Relaxed structures from a DFT study of interstitial C near the interface of SiO2 on 4H-SiC(11-20)

They can include metastable forms and reference structures, such as a clean host or a free molecule. Learned potentials proposed many of the starting structures, and made any amorphous part.

A periodic cell (C81H4O57Si106, charge -3, net moment 1 μB), relaxed in r2SCAN:
248
Lattice="10.6618 0 0 0 10.0772 0 0.455 0.5969 26.1351" pbc="T T T"
Si 6.271 7.7 0.408
C 2.754 2.052 0.598
Si 2.763 0.138 0.66
Si 4.58 5.14 0.708
C 4.519 7.026 0.655
Si 8.052 0.221 0.844
Si 0.933 2.602 0.774
Si 6.39 2.602 0.818
C 0.912 4.494 0.819
C 6.33 4.485 0.782
Si 9.883 5.272 0.797
C 10.033 7.151 0.756
C 1.048 9.479 0.794
C 6.344 9.58 0.785
C 8.069 1.998 0.91
Si 1.15 7.628 0.896
Si 5.426 0.138 2.214
Si 3.667 2.644 2.205
C 7.246 7.063 2.173
Si 3.718 7.679 2.239
Si 9.005 7.714 2.243
C 3.642 9.587 2.233
Si 0.083 0.128 2.264
C 0.104 2.012 2.317
C 5.397 2.024 2.331
Si 8.98 2.664 2.262
C 3.67 4.525 2.253
C 9.012 4.574 2.318
Si 1.899 5.133 2.301
Si 7.235 5.191 2.266
C 9.004 9.582 2.319
C 1.969 7.004 2.39
Si 6.382 7.701 3.712
Si 2.781 0.136 3.77
Si 8.112 0.164 3.805
C 2.771 2.03 3.786
Si 0.998 2.644 3.82
Si 6.333 2.654 3.809
C 1.007 4.529 3.849
C 6.341 4.548 3.822
Si 4.574 5.17 3.778
Si 9.894 5.181 3.824
C 4.603 7.072 3.786
C 9.909 7.074 3.819
Si 1.021 7.687 3.835
C 1.014 9.575 3.811
C 6.34 9.59 3.784
C 8.118 2.055 3.875
Si 0.12 0.137 5.336
Si 5.461 0.139 5.311
Si 3.678 2.654 5.311
C 3.683 4.547 5.342
Si 7.237 5.185 5.33
C 7.245 7.079 5.319
Si 3.699 7.697 5.309
Si 9.017 7.704 5.329
C 3.681 9.586 5.329
C 0.117 2.03 5.377
C 5.449 2.034 5.37
Si 9.002 2.664 5.368
C 9.013 4.553 5.377
Si 1.908 5.174 5.35
C 1.92 7.07 5.374
C 9.007 9.591 5.362
Si 6.36 7.703 6.844
C 2.79 2.038 6.874
C 8.118 2.04 6.922
Si 1.014 2.66 6.887
Si 6.344 2.662 6.883
C 1.021 4.549 6.905
C 6.352 4.553 6.891
Si 4.578 5.181 6.863
Si 9.907 5.186 6.883
C 4.583 7.076 6.865
C 9.913 7.08 6.889
Si 1.028 7.701 6.883
C 1.019 9.589 6.89
C 6.347 9.591 6.876
Si 2.795 10.219 6.856
Si 8.124 10.224 6.877
C 5.455 2.042 8.438
C 10.787 2.043 8.446
Si 3.68 2.662 8.399
Si 9.01 2.667 8.43
C 3.692 4.552 8.422
C 9.023 4.556 8.433
Si 1.916 5.184 8.422
Si 7.246 5.186 8.41
C 1.922 7.08 8.429
C 7.251 7.081 8.405
Si 3.698 7.702 8.39
Si 9.027 7.706 8.409
C 3.684 9.59 8.411
C 9.015 9.594 8.427
Si 5.461 10.223 8.401
Si 10.79 10.225 8.415
C 2.789 2.039 9.942
Si 4.587 5.184 9.949
Si 9.919 5.189 9.95
C 4.595 7.078 9.929
Si 6.37 7.708 9.931
Si 2.794 10.222 9.94
C 8.12 2.045 9.977
Si 1.015 2.669 9.974
Si 6.345 2.667 9.966
C 1.033 4.558 9.977
C 6.363 4.557 9.965
C 9.926 7.084 9.955
Si 1.037 7.709 9.953
C 1.016 9.6 9.965
C 6.348 9.598 9.952
Si 8.125 10.227 9.95
C 5.448 2.05 11.518
C 10.777 2.063 11.541
Si 3.673 2.664 11.466
Si 9.006 2.674 11.499
C 3.703 4.546 11.5
C 9.04 4.563 11.493
Si 1.936 5.193 11.505
Si 7.261 5.19 11.489
C 1.935 7.086 11.489
C 7.285 7.088 11.469
Si 3.71 7.695 11.452
Si 9.056 7.718 11.486
C 3.682 9.586 11.487
C 9.011 9.604 11.492
Si 5.447 10.235 11.479
Si 10.786 10.24 11.498
C 4.655 7.022 12.93
C 2.745 2.025 12.953
C 8.087 2.033 13.035
C 6.386 4.558 13.05
Si 4.604 5.144 13.046
Si 9.958 5.216 13.003
C 9.961 7.099 13.036
Si 1.081 7.728 13.037
Si 6.39 7.724 12.977
C 1.005 9.604 13.034
C 6.309 9.615 13.013
Si 2.769 10.221 13.016
Si 8.087 10.213 13.02
Si 1.026 2.711 13.079
Si 6.335 2.676 13.068
C 1.091 4.608 13.083
Si 3.864 7.672 14.425
Si 3.576 2.591 14.481
Si 8.985 2.718 14.476
C 9.044 4.599 14.51
Si 7.294 5.288 14.526
C 7.267 7.151 14.526
C 3.724 9.513 14.504
C 8.994 9.544 14.499
Si 10.703 10.209 14.529
C 5.362 2.034 14.594
C 10.731 2.027 14.588
C 3.739 4.489 14.649
Si 2.004 5.316 14.637
C 2.083 7.198 14.557
Si 9.027 7.687 14.56
Si 5.449 10.217 14.596
H 8.512 9.923 15.408
H 2.889 2.063 15.674
O 4.769 7.263 15.759
O 3.068 9.467 15.834
O 6.206 9.47 15.845
O 5.495 2.672 15.91
O 6.456 4.992 15.888
O 0.967 5.059 15.859
O 9.7 6.907 15.886
O 0.571 9.468 15.881
O 8.491 2.309 15.997
O 0.377 2.439 15.973
Si 10.019 5.295 15.955
Si 6.303 7.824 15.998
Si 1.787 8.4 15.987
Si 5.015 4.264 16.076
Si 9.739 2.768 16.971
O 9.622 4.39 17.245
O 6.959 7.538 17.444
O 1.635 7.591 17.356
O 4.448 4.599 17.52
O 9.864 1.973 18.319
Si 7.125 8.264 18.911
Si 1.711 7.805 18.963
O 8.593 8.971 18.963
O 5.789 9.191 19.031
Si 4.684 4.272 19.116
O 3.303 8.023 19.186
O 4.144 2.768 19.295
O 0.615 8.951 19.32
O 6.193 4.42 19.534
O 3.572 10.423 19.565
O 7.798 2.624 19.744
O 1.37 6.482 19.827
Si 4.367 9.069 19.808
Si 9.323 2.168 19.86
O 3.688 5.267 19.901
Si 9.83 9.275 20.01
Si 3.345 1.764 20.241
O 1.776 2.108 20.215
O 7.059 7.309 20.173
O 9.675 0.723 20.481
O 10.238 3.272 20.602
Si 2.442 5.718 20.801
Si 7.09 3.673 20.859
O 7.789 5.119 21.238
Si 1.001 3.02 21.298
O 9.775 8.43 21.373
O 4.591 8.703 21.362
O 1.715 4.46 21.477
Si 7.107 6.498 21.573
O 5.679 3.344 21.687
O 3.756 1.7 21.792
O 2.971 6.706 21.971
O 8.054 2.938 22.098
O 5.592 6.412 22.148
Si 4.368 7.437 22.363
Si 5.01 2.253 22.653
O 7.996 7.215 22.707
O 1.019 2.284 22.753
Si 8.997 8.466 22.803
O 5.943 1.006 23.011
O 8.143 9.8 23.01
Si 8.405 3.361 23.592
O 9.979 3.793 23.763
O 4.329 7.95 23.878
Si 7.188 0.62 23.998
O 4.46 2.904 24.021
O 10.104 8.31 23.982
Si 0.756 3.151 24.119
O 7.541 4.646 24.179
O 2.147 4.016 24.343
O 8.001 1.991 24.372
Si 3.565 3.642 25.125
O 7.488 7.233 25.448
Si 3.967 8.354 25.394
O 4.26 5.058 25.548
Si 7.796 5.629 25.463
Si 10.257 8.949 25.462
C 6.531 9.819 25.468
O 3.833 9.996 25.509
O 0.625 2.519 25.608
O 0.93 9.932 25.566
O 9.404 5.482 25.677
O 2.462 7.741 25.71
O 9.106 10.034 25.693
H 6.037 2.726 25.815
H 1.886 5.482 26.077

A periodic cell (C81H4O57Si106, charge -4), relaxed in r2SCAN:
248
Lattice="10.6618 0 0 0 10.0772 0 0.455 0.5969 26.1351" pbc="T T T"
Si 6.329 2.21 0.519
Si 2.792 0.099 0.647
C 2.742 2.02 0.554
Si 0.92 2.577 0.746
Si 4.623 5.087 0.726
C 4.537 6.987 0.668
Si 6.34 7.558 0.685
C 0.912 4.464 0.828
C 6.353 4.501 0.781
Si 9.886 5.242 0.822
C 10.045 7.117 0.782
C 1.071 9.439 0.789
C 6.328 9.411 0.796
Si 8.043 0.139 0.852
C 8.062 1.908 0.928
Si 1.157 7.588 0.919
C 5.403 1.912 2.219
Si 3.679 2.58 2.167
C 3.637 9.536 2.24
Si 0.1 0.087 2.267
C 0.109 1.972 2.296
Si 8.974 2.618 2.252
C 3.682 4.468 2.256
C 9.014 4.531 2.326
Si 1.91 5.081 2.308
Si 7.224 5.114 2.262
C 7.264 7.021 2.266
Si 3.715 7.637 2.256
Si 9.036 7.678 2.283
C 9.028 9.528 2.338
Si 5.437 10.111 2.273
C 1.975 6.953 2.403
Si 6.333 2.587 3.731
Si 2.783 0.093 3.773
Si 8.119 0.114 3.813
C 2.779 1.984 3.768
Si 1.004 2.597 3.807
C 6.339 4.484 3.816
Si 4.576 5.114 3.782
Si 9.898 5.129 3.833
C 4.603 7.02 3.8
C 9.917 7.021 3.839
Si 1.027 7.644 3.85
Si 6.377 7.654 3.783
C 1.021 9.53 3.815
C 6.344 9.529 3.837
C 8.118 2.003 3.862
C 1.013 4.481 3.853
C 5.452 1.991 5.332
Si 3.68 2.609 5.3
C 3.684 4.502 5.344
Si 7.235 5.125 5.331
C 7.25 7.022 5.348
Si 3.697 7.655 5.323
Si 9.02 7.659 5.348
C 3.681 9.543 5.336
Si 0.121 10.167 5.34
Si 5.46 10.174 5.336
C 0.116 1.984 5.366
Si 8.997 2.615 5.362
C 9.013 4.503 5.38
Si 1.911 5.129 5.355
C 1.921 7.025 5.383
C 9.009 9.544 5.369
C 2.789 1.997 6.868
C 8.115 1.997 6.918
Si 1.011 2.618 6.881
Si 6.34 2.618 6.864
C 1.021 4.508 6.906
C 6.35 4.508 6.892
Si 4.577 5.14 6.866
Si 9.906 5.143 6.887
C 4.584 7.035 6.873
C 9.915 7.037 6.899
Si 1.027 7.663 6.89
Si 6.361 7.663 6.864
C 1.018 9.55 6.893
C 6.347 9.551 6.89
Si 2.795 10.178 6.862
Si 8.123 10.179 6.881
C 5.451 2.005 8.427
C 10.783 2.008 8.443
Si 3.676 2.625 8.397
Si 9.006 2.63 8.427
C 3.689 4.516 8.422
C 9.021 4.519 8.433
Si 1.914 5.149 8.423
Si 7.246 5.15 8.412
C 1.92 7.043 8.433
C 7.25 7.044 8.414
Si 3.695 7.669 8.397
Si 9.023 7.673 8.416
C 3.683 9.555 8.415
C 9.013 9.559 8.432
Si 5.456 10.186 8.408
Si 10.788 10.191 8.419
C 2.783 2.006 9.941
Si 4.586 5.152 9.948
Si 9.915 5.16 9.949
C 4.593 7.046 9.933
Si 6.369 7.679 9.934
Si 2.792 10.186 9.941
C 8.113 2.014 9.976
Si 1.01 2.638 9.97
Si 6.338 2.637 9.959
C 1.03 4.526 9.978
C 6.362 4.525 9.964
C 9.925 7.053 9.959
Si 1.037 7.68 9.955
C 1.015 9.569 9.963
C 6.344 9.568 9.959
Si 8.125 10.194 9.953
C 5.441 2.027 11.516
C 10.77 2.037 11.538
Si 3.669 2.639 11.461
Si 8.999 2.647 11.497
C 3.7 4.521 11.496
C 9.036 4.536 11.492
Si 1.933 5.169 11.504
Si 7.258 5.167 11.484
C 1.932 7.06 11.493
C 7.281 7.061 11.472
Si 3.705 7.673 11.452
Si 9.05 7.696 11.486
C 3.678 9.561 11.492
C 9.008 9.58 11.493
Si 5.441 10.212 11.485
Si 10.78 10.215 11.49
C 4.652 7.004 12.933
C 2.737 2.004 12.951
C 8.076 2.01 13.034
C 6.38 4.538 13.048
Si 4.598 5.127 13.039
Si 9.954 5.193 12.998
C 9.958 7.077 13.036
Si 1.079 7.709 13.036
Si 6.392 7.706 12.977
C 1.002 9.583 13.028
C 6.309 9.595 13.015
Si 2.769 10.2 13.018
Si 8.085 10.186 13.017
Si 1.018 2.691 13.072
Si 6.326 2.656 13.066
C 1.088 4.588 13.083
Si 3.861 7.659 14.427
Si 3.567 2.575 14.475
Si 8.976 2.701 14.466
C 9.038 4.582 14.508
Si 7.289 5.272 14.522
C 7.264 7.134 14.531
C 3.72 9.5 14.511
C 8.994 9.526 14.5
Si 10.698 10.195 14.514
C 5.352 2.019 14.591
C 10.722 2.012 14.578
C 3.731 4.474 14.638
Si 2 5.301 14.63
C 2.079 7.185 14.569
Si 9.022 7.672 14.553
Si 5.442 10.208 14.587
H 8.517 9.908 15.409
H 2.878 2.057 15.671
O 4.77 7.253 15.763
O 6.206 9.466 15.839
O 5.478 2.665 15.913
O 0.964 5.047 15.858
O 6.45 4.978 15.887
Si 10.016 5.284 15.946
O 9.697 6.894 15.884
O 3.073 9.446 15.852
O 0.574 9.475 15.874
O 8.486 2.295 15.994
O 0.372 2.425 15.964
Si 6.303 7.822 15.993
Si 1.778 8.397 15.992
Si 5.002 4.259 16.059
Si 9.737 2.761 16.956
O 9.618 4.381 17.239
O 1.581 7.631 17.384
O 4.414 4.632 17.489
O 6.953 7.571 17.455
O 9.866 1.982 18.315
Si 7.08 8.359 18.891
Si 1.639 7.859 18.987
O 8.538 9.088 18.963
O 5.717 9.252 18.975
Si 4.673 4.348 19.086
O 3.231 8.076 19.223
O 4.193 2.824 19.282
O 0.538 8.994 19.372
O 6.183 4.559 19.48
O 3.529 10.479 19.52
O 7.813 2.775 19.687
Si 9.32 2.265 19.841
O 1.315 6.525 19.842
Si 4.318 9.127 19.795
O 3.649 5.322 19.867
Si 9.753 9.373 20.044
Si 3.39 1.82 20.223
O 1.828 2.183 20.24
O 7.001 7.479 20.198
O 9.618 0.828 20.509
O 10.282 3.354 20.544
Si 7.106 3.837 20.794
Si 2.422 5.782 20.791
O 7.801 5.297 21.149
Si 1.015 3.09 21.293
O 9.642 8.572 21.428
O 4.565 8.778 21.357
O 1.733 4.522 21.495
O 5.703 3.492 21.638
Si 7.066 6.626 21.565
O 3.895 1.698 21.738
O 8.104 3.154 22.02
O 2.942 6.785 21.951
O 5.544 6.455 22.096
Si 4.344 7.497 22.348
Si 5.077 2.382 22.613
O 1.002 2.352 22.746
O 7.877 7.355 22.742
Si 8.916 8.571 22.891
O 6.113 1.26 23.054
O 8.092 9.88 23.271
Si 8.524 3.626 23.485
O 10.098 4.086 23.632
O 4.392 2.994 23.924
O 4.349 7.952 23.886
O 10.086 8.288 23.987
Si 7.299 0.96 24.146
Si 0.766 3.278 24.084
O 7.596 4.851 24.099
O 8.328 2.229 24.263
O 2.159 4.098 24.347
Si 3.571 3.671 25.113
Si 3.954 8.289 25.416
O 0.575 2.596 25.545
H 6.015 3.313 25.507
Si 7.776 5.705 25.497
O 7.494 7.364 25.51
Si 10.264 8.901 25.479
O 3.886 9.929 25.519
O 4.248 5.081 25.561
O 0.926 9.902 25.569
O 9.384 5.516 25.702
O 2.458 7.686 25.722
O 9.086 9.943 25.715
C 6.637 0.931 25.856
H 1.883 5.463 26.09

A periodic cell (C81H4O57Si106, charge +1, net moment 1 μB), relaxed in r2SCAN:
248
Lattice="10.6618 0 0 0 10.0772 0 0.455 0.5969 26.1351" pbc="T T T"
Si 7.958 0.48 0.091
C 8.139 2.248 0.533
C 4.413 7.058 0.467
Si 2.804 0.153 0.649
C 2.807 2.067 0.598
Si 4.521 5.188 0.651
Si 0.998 2.635 0.775
Si 6.316 2.763 0.833
C 0.901 4.53 0.766
C 6.307 4.631 0.792
Si 9.871 5.342 0.769
C 10.001 7.212 0.774
C 1.041 9.513 0.792
Si 1.122 7.661 0.934
C 6.928 8.17 1.246
C 7.252 9.598 1.436
Si 10.669 0.191 2.205
Si 3.699 2.679 2.199
Si 9.012 2.76 2.192
C 3.682 4.57 2.214
Si 3.781 7.723 2.188
C 3.81 9.627 2.162
C 0.092 2.067 2.273
C 5.489 2.073 2.325
C 8.994 4.656 2.276
Si 1.902 5.17 2.283
Si 7.215 5.294 2.292
C 7.301 7.203 2.326
Si 9.081 7.762 2.332
C 8.796 9.626 2.304
Si 5.628 0.199 2.392
C 2.015 7.048 2.366
Si 2.825 0.179 3.741
C 2.801 2.072 3.746
C 1.004 9.627 3.737
C 8.131 2.108 3.766
Si 1.012 2.686 3.811
Si 6.362 2.734 3.848
C 1.017 4.57 3.817
C 6.355 4.624 3.821
Si 4.576 5.224 3.782
Si 9.912 5.226 3.827
C 4.625 7.121 3.759
C 9.959 7.122 3.841
Si 1.067 7.735 3.841
Si 8.107 0.213 3.9
Si 6.384 7.763 3.89
C 6.351 9.638 3.963
Si 0.152 0.186 5.341
C 0.139 2.076 5.347
Si 3.686 2.707 5.321
Si 9.027 2.715 5.336
C 3.69 4.596 5.319
Si 3.707 7.745 5.321
C 3.671 9.635 5.319
Si 5.443 0.201 5.421
C 5.464 2.096 5.367
C 9.026 4.599 5.353
Si 1.915 5.22 5.352
Si 7.251 5.232 5.37
C 1.937 7.119 5.364
C 7.277 7.12 5.384
Si 9.048 7.752 5.374
C 9.041 9.642 5.376
Si 2.795 0.188 6.874
Si 8.136 0.194 6.911
C 2.801 2.083 6.858
C 8.133 2.088 6.873
Si 1.026 2.707 6.893
Si 6.355 2.714 6.906
C 1.032 4.595 6.887
C 6.361 4.599 6.893
Si 4.585 5.228 6.872
Si 9.92 5.229 6.894
C 4.596 7.124 6.855
C 9.931 7.123 6.896
Si 1.043 7.746 6.899
Si 6.37 7.751 6.908
C 1.029 9.634 6.88
C 6.356 9.64 6.925
Si 10.798 0.192 8.429
C 5.465 2.086 8.436
C 10.797 2.086 8.432
Si 3.689 2.708 8.408
Si 9.022 2.712 8.424
C 3.699 4.596 8.408
C 9.03 4.599 8.42
Si 1.925 5.228 8.429
Si 7.255 5.231 8.432
C 1.931 7.123 8.422
C 7.263 7.123 8.427
Si 3.705 7.747 8.402
Si 9.037 7.749 8.433
C 3.692 9.636 8.408
C 9.024 9.637 8.432
Si 5.467 10.269 8.45
C 2.796 2.079 9.933
C 4.602 7.119 9.923
C 8.128 2.086 9.958
Si 1.023 2.71 9.983
Si 6.353 2.71 9.98
C 1.039 4.597 9.966
C 6.369 4.597 9.964
Si 4.594 5.225 9.952
Si 9.927 5.23 9.955
C 9.935 7.124 9.956
Si 6.376 7.749 9.959
Si 1.043 7.75 9.961
C 1.022 9.642 9.964
C 6.355 9.638 9.974
Si 2.798 10.264 9.952
Si 8.132 10.268 9.969
C 5.452 2.088 11.518
C 10.783 2.101 11.544
Si 3.677 2.701 11.468
Si 9.013 2.713 11.496
C 3.706 4.583 11.485
C 9.045 4.6 11.485
Si 1.94 5.23 11.505
Si 7.268 5.229 11.497
C 1.94 7.124 11.483
C 7.293 7.124 11.475
Si 3.714 7.734 11.456
Si 9.062 7.756 11.496
C 3.687 9.624 11.486
C 9.018 9.642 11.496
Si 5.451 10.274 11.503
Si 10.792 10.28 11.512
C 2.743 2.055 12.946
C 4.664 7.056 12.921
C 8.093 2.068 13.023
C 6.389 4.591 13.049
Si 4.609 5.18 13.029
Si 9.962 5.253 13.001
C 9.966 7.135 13.035
Si 1.083 7.764 13.034
Si 6.396 7.761 12.983
C 1.008 9.641 13.045
C 6.317 9.651 13.028
Si 8.094 10.249 13.029
Si 2.774 10.254 13.021
Si 1.027 2.745 13.1
Si 6.34 2.709 13.073
C 1.091 4.641 13.076
Si 3.87 7.7 14.417
Si 3.576 2.614 14.47
Si 8.981 2.754 14.468
C 9.049 4.632 14.508
Si 7.299 5.322 14.525
C 2.088 7.223 14.54
C 7.275 7.18 14.524
C 3.734 9.542 14.506
C 8.997 9.579 14.509
C 5.365 2.06 14.599
C 10.724 2.054 14.628
C 3.734 4.519 14.61
Si 2.002 5.346 14.624
Si 9.034 7.723 14.562
Si 5.458 10.243 14.616
Si 10.707 10.235 14.554
H 8.506 9.953 15.415
H 2.873 2.107 15.665
O 4.768 7.278 15.755
O 3.068 9.497 15.829
O 5.475 2.717 15.911
O 6.446 5.03 15.889
O 0.971 5.069 15.853
Si 10.027 5.333 15.947
O 9.713 6.943 15.887
O 0.57 9.471 15.903
O 6.205 9.484 15.872
O 0.323 2.444 16.045
O 8.432 2.369 15.982
Si 4.997 4.311 16.002
Si 6.303 7.836 15.983
Si 1.799 8.416 15.963
Si 9.656 2.829 16.971
O 9.603 4.448 17.254
O 1.717 7.558 17.317
O 4.358 4.638 17.439
O 6.963 7.495 17.43
O 9.59 2.08 18.368
Si 1.817 7.751 18.904
Si 7.203 8.136 18.901
Si 4.583 4.215 18.966
O 8.682 8.815 18.986
O 5.92 9.114 19.141
O 4.076 2.716 19.207
O 3.411 7.941 19.171
O 6.154 4.258 19.332
O 0.747 8.923 19.276
O 3.645 10.352 19.587
O 1.446 6.437 19.788
Si 4.45 8.997 19.805
Si 9.297 2.069 19.945
O 3.764 5.187 19.938
Si 9.956 9.177 19.944
O 7.156 7.069 20.107
Si 3.313 1.702 20.172
O 1.735 2.021 20.189
O 7.752 2.381 20.296
O 9.746 0.615 20.441
Si 6.875 3.683 20.658
O 10.16 3.158 20.766
Si 2.471 5.65 20.771
Si 1.003 2.949 21.287
O 7.746 4.863 21.313
O 9.984 8.344 21.329
O 1.709 4.392 21.428
O 4.635 8.637 21.375
Si 7.197 6.358 21.549
O 3.744 1.755 21.735
O 5.768 3.341 21.779
O 3.037 6.58 21.972
O 5.712 6.402 22.218
Si 4.406 7.359 22.334
Si 4.993 2.223 22.613
O 8.231 7.011 22.598
Si 9.168 8.307 22.702
O 6.008 0.979 22.807
O 1.054 2.222 22.756
O 8.212 9.629 22.864
Si 7.148 10.452 23.723
O 4.251 7.919 23.841
O 9.956 3.534 23.954
O 10.195 8.201 23.957
O 4.518 2.763 24.052
Si 0.849 3.029 24.137
O 2.201 3.941 24.324
O 7.538 4.414 24.374
O 7.873 1.711 24.536
Si 8.623 3.278 24.812
O 6.483 9.624 24.943
O 7.194 7.144 24.988
Si 3.62 3.592 25.107
Si 3.74 8.338 25.295
Si 7.7 5.677 25.416
Si 10.357 8.915 25.396
O 9.197 10.026 25.409
O 4.317 5.018 25.478
O 0.965 9.968 25.549
O 3.768 9.983 25.457
O 0.718 2.444 25.648
O 9.32 5.631 25.636
O 2.273 7.739 25.653
H 6.012 2.817 25.83
Si 6.477 8.292 25.911
H 1.882 5.509 26.023

A periodic cell (C81H4O57Si106, charge -2), relaxed in r2SCAN:
248
Lattice="10.6618 0 0 0 10.0772 0 0.455 0.5969 26.1351" pbc="T T T"
C 2.747 2.003 0.557
Si 6.304 7.635 0.623
Si 2.758 0.079 0.665
Si 6.445 2.312 0.69
Si 0.914 2.566 0.731
C 6.307 4.342 0.66
Si 4.577 5.076 0.71
C 4.533 6.985 0.67
C 6.327 9.568 0.732
C 0.901 4.452 0.81
Si 9.873 5.228 0.803
C 10.024 7.106 0.769
C 1.045 9.425 0.806
Si 8.095 0.108 0.903
C 8.136 1.876 0.943
Si 1.135 7.572 0.917
Si 3.669 2.576 2.18
C 3.673 4.462 2.25
Si 7.207 5.067 2.224
C 7.22 7.006 2.197
C 3.637 9.525 2.245
Si 0.095 0.071 2.285
Si 5.423 0.056 2.27
C 5.41 1.932 2.265
C 0.122 1.955 2.299
Si 9.002 2.594 2.283
C 8.999 4.513 2.312
Si 1.894 5.07 2.299
Si 3.697 7.622 2.264
Si 9.022 7.642 2.272
C 1.961 6.941 2.398
C 9.019 9.495 2.361
Si 8.114 0.098 3.835
C 2.783 1.971 3.772
Si 1.008 2.584 3.814
Si 6.334 2.578 3.779
C 1.004 4.467 3.843
C 6.331 4.475 3.795
Si 4.562 5.103 3.785
Si 9.887 5.112 3.832
C 4.59 7.006 3.799
C 9.901 7.002 3.831
Si 6.363 7.63 3.771
C 1.014 9.514 3.823
C 6.338 9.514 3.816
Si 2.779 10.155 3.788
C 8.12 1.989 3.876
Si 1.016 7.625 3.852
C 5.45 1.974 5.348
Si 3.677 2.595 5.311
C 3.677 4.487 5.342
Si 7.231 5.114 5.327
C 7.24 7.01 5.333
Si 3.687 7.638 5.329
Si 9.012 7.641 5.349
C 3.675 9.527 5.338
Si 5.453 10.156 5.336
C 0.118 1.972 5.367
Si 8.999 2.602 5.376
C 9.007 4.489 5.376
Si 1.9 5.114 5.356
C 1.91 7.01 5.382
C 9.003 9.528 5.376
Si 0.117 10.157 5.351
C 2.787 1.983 6.869
C 8.114 1.983 6.921
Si 1.01 2.605 6.888
Si 6.339 2.605 6.879
C 1.015 4.494 6.904
C 6.345 4.495 6.882
Si 4.57 5.125 6.87
Si 9.9 5.129 6.89
C 4.575 7.02 6.873
C 9.906 7.023 6.896
Si 1.02 7.646 6.897
Si 6.351 7.645 6.863
C 1.012 9.534 6.896
C 6.341 9.534 6.887
Si 2.788 10.165 6.869
Si 8.118 10.168 6.894
C 5.449 1.991 8.43
C 10.781 1.993 8.443
Si 3.673 2.612 8.402
Si 9.004 2.617 8.435
C 3.684 4.502 8.422
C 9.015 4.505 8.432
Si 1.909 5.134 8.429
Si 7.239 5.134 8.412
C 1.913 7.029 8.435
C 7.243 7.029 8.411
Si 3.689 7.652 8.403
Si 9.019 7.655 8.421
C 3.677 9.54 8.417
C 9.008 9.543 8.434
Si 5.453 10.173 8.414
Si 10.783 10.175 8.425
C 2.781 1.994 9.941
C 4.585 7.033 9.935
Si 6.361 7.662 9.941
Si 2.785 10.178 9.949
C 8.111 2 9.975
Si 1.008 2.625 9.976
Si 6.337 2.623 9.967
C 1.025 4.513 9.978
C 6.355 4.511 9.962
Si 4.579 5.139 9.954
Si 9.911 5.144 9.954
C 9.918 7.038 9.96
Si 1.028 7.664 9.963
C 1.008 9.555 9.968
C 6.339 9.552 9.957
Si 8.116 10.182 9.958
C 5.438 2.011 11.516
C 10.768 2.023 11.537
Si 3.664 2.624 11.468
Si 8.996 2.634 11.499
C 3.694 4.507 11.499
C 9.031 4.522 11.492
Si 1.927 5.154 11.51
Si 7.252 5.151 11.492
C 1.926 7.047 11.497
C 7.274 7.048 11.475
Si 3.7 7.656 11.462
Si 9.046 7.678 11.493
C 3.672 9.547 11.491
C 9.001 9.564 11.495
Si 5.436 10.196 11.485
Si 10.777 10.2 11.502
C 4.642 6.988 12.939
C 2.735 1.99 12.953
C 8.074 1.998 13.029
C 6.375 4.525 13.049
Si 4.593 5.11 13.049
Si 9.949 5.181 13.004
C 9.952 7.064 13.039
Si 1.072 7.694 13.048
Si 6.378 7.69 12.985
C 0.995 9.569 13.034
C 6.297 9.582 13.016
Si 2.758 10.187 13.021
Si 8.075 10.178 13.022
Si 6.324 2.644 13.07
Si 1.016 2.678 13.076
C 1.081 4.575 13.085
Si 3.853 7.643 14.439
Si 3.562 2.561 14.483
Si 8.972 2.688 14.466
C 9.035 4.569 14.508
Si 7.286 5.259 14.526
C 7.258 7.121 14.531
C 3.713 9.484 14.511
C 8.984 9.513 14.498
Si 10.689 10.183 14.523
C 5.349 2.008 14.597
C 10.718 1.999 14.576
C 3.725 4.46 14.644
Si 1.994 5.287 14.643
C 2.071 7.171 14.577
Si 9.017 7.657 14.562
Si 5.437 10.193 14.599
H 8.505 9.893 15.408
H 2.87 2.034 15.673
O 4.765 7.239 15.769
O 3.061 9.443 15.841
O 6.201 9.451 15.843
O 5.474 2.65 15.914
O 0.957 5.031 15.866
O 6.449 4.963 15.887
O 9.691 6.88 15.887
O 0.561 9.46 15.879
O 8.474 2.277 15.984
O 0.363 2.414 15.959
Si 10.009 5.268 15.955
Si 6.298 7.807 16.002
Si 1.77 8.388 16.003
Si 5.002 4.247 16.068
Si 9.723 2.742 16.951
O 9.604 4.361 17.239
O 1.587 7.635 17.4
O 4.424 4.628 17.497
O 6.96 7.557 17.455
O 9.844 1.95 18.303
Si 7.088 8.359 18.883
O 8.541 9.097 18.948
Si 1.635 7.902 19
O 5.725 9.243 18.967
Si 4.69 4.41 19.102
O 3.216 8.159 19.24
O 4.227 2.894 19.365
O 0.534 9.043 19.363
O 6.2 4.645 19.496
O 3.637 0.469 19.633
O 7.809 2.828 19.657
Si 9.305 2.282 19.819
Si 4.349 9.149 19.823
O 3.659 5.4 19.852
O 1.313 6.578 19.873
Si 9.746 9.405 20.027
O 1.848 2.176 20.24
O 7.014 7.497 20.206
Si 3.425 1.886 20.297
O 9.576 0.852 20.516
O 10.294 3.376 20.481
Si 7.138 3.898 20.771
Si 2.423 5.809 20.79
O 7.857 5.335 21.174
Si 1.011 3.102 21.25
O 9.646 8.599 21.416
O 4.599 8.768 21.38
O 1.748 4.523 21.468
Si 7.083 6.652 21.568
O 5.755 3.586 21.666
O 3.872 1.861 21.848
O 8.158 3.166 21.981
O 2.953 6.777 21.98
O 5.569 6.448 22.116
Si 4.362 7.482 22.351
Si 5.143 2.478 22.637
O 0.945 2.35 22.704
O 7.866 7.407 22.757
Si 8.928 8.602 22.87
O 6.202 1.333 22.983
O 8.134 9.925 23.293
Si 8.609 3.679 23.415
O 10.163 4.179 23.608
O 4.362 7.937 23.899
Si 0.783 3.276 24.038
O 7.609 4.85 24.033
O 10.082 8.299 23.984
Si 7.399 1.087 24.065
O 4.632 3.027 24.074
O 8.474 2.291 24.24
O 2.227 4.017 24.271
Si 3.585 3.651 25.109
H 5.423 1.108 25.429
Si 7.762 5.697 25.419
Si 3.924 8.259 25.407
O 0.584 2.616 25.515
O 7.436 7.335 25.506
Si 10.247 8.907 25.468
O 3.842 9.898 25.538
O 4.188 5.094 25.567
O 0.901 9.915 25.59
C 6.458 1.166 25.734
O 9.35 5.512 25.698
O 2.43 7.666 25.72
O 9.057 9.951 25.712
H 1.871 5.446 26.068
